First-principles data

Crystal; Space group; Method; Remark; Hole mass (harmonic mean over directions) [m_e]
BaSnV2O8; P-3m1; PBEsol; doubtful; 2.031